First-principles data

Within r²SCAN, AcCl3 [P63/m] (on the lattice of AcBr3) is found to have a total (electronic + ionic) dielectric constant of 10.5.
LaCuOSe [P4/nmm] (-1% biaxial strain in the (110) plane) was studied in GGA-PBEsol, where its total (electronic + ionic) dielectric constant equals 19.8.